Computed values

Formula & Space group & System & Method & Remark & Electron work function [eV] \\
\hline
hexagonal Ti$_2$ZnAl$_3$(10-10) surface & No. 194 & 8.9 Å thick layer & r²SCAN+rVV10 & - & 4.26 \\
Mn$_4$FePtNi$_4$ & - & (110)-oriented slab, approximately 9 Å thick, indexed in the ordered unit cell, with Pd on the outermost Mn sites & HSE06 hybrid DFT & doubtful & 4.14 \\
WIr & - & (110)-oriented slab, ~8 Å thick ({100} of the parent cubic lattice) & DFT-LDA & - & 5.16 \\
V2CGe & P63/mmc & (11-20) surface, 7.4 Å film & HSE06 hybrid DFT & - & 4.06 \\
tetragonal ScHfSn(1 0 0) surface & No. 129 & 8.4 Å thick layer & rev-vdW-DF2 & - & 3.93 \\
orthorhombic NbNi$_2$(0 0 1) surface & No. 63 & 11.0 Å thick layer & r2SCAN meta-GGA & - & 4.63 \\
NbRh & - & (101)-oriented slab, ~11 Å thick, outermost Nb replaced by V & N12 & doubtful: the cells may differ in a second way, such as a distortion that only some of them made, so their differences needn't come from the stated change & 4.10 \\
trigonal Ti$_6$In$_2$O(10-10) surface & No. 164 & 15.2 Å thick layer & DFT-LDA & - & 4.32 \\
rhombohedral NiCuAl$_2$(11-20) surface & No. 160 & 8.2 Å thick layer & r²SCAN+rVV10 & - & 4.35 \\
tetragonal YCoSi(1 0 0) surface & No. 129 & 3.9 Å thick layer & BEEF-vdW & - & 3.54 \\
W2IrPt & P4/mmm & (110) surface, 5.8 Å film & r2SCAN meta-GGA & - & 4.73 \\
La4Zn3Ga & R-3m & (11-20) surface, 5.2 Å film & HISS & - & 2.89 \\
VNi$_5$ & - & (110)-oriented slab, thickness ≈ 9 Å, indexed as {311} in the underlying cubic cell, Pd substituted for the outermost Ni & r2SCAN meta-GGA & - & 4.66 \\
Sc$_5$Pd$_4$Al & - & (101)-oriented slab, thickness ≈ 10 Å, indexed as {510} in the underlying cubic cell, Au substituted for the outermost Pd & DFT-LDA & - & 3.48 \\
Nb$_3$Br$_8$ & - & two-dimensional structure & SOGGA & - & 4.36 \\
Ca2YZn3 & P4/mmm & (110) surface, 5.0 Å film & r²SCAN+SOC & - & 3.08 \\